CrCl3 [R-3c]; r2SCAN+rVV10; calculated band gap 1.26 eV [measured: CrCl3 (phase not stated): band gap = 3.0 eV (bulk)]
NaCu3Te2 [R-3m]; HSE06+D3; calculated band gap 1.33 eV